Calculations on Ca₂PdP (space group P2₁/m, monoclinic) with r²SCAN yield a plasma frequency of 2.23 eV, a rms Fermi velocity of 2.71 ×10⁵ m/s, a resistivity times mean free path of 29.1 ×10⁻¹⁶ Ω m², a lowest plasma frequency of 1.23 eV, a highest plasma frequency of 2.78 eV and a resistivity times mean free path along best axis of 21.2 ×10⁻¹⁶ Ω m².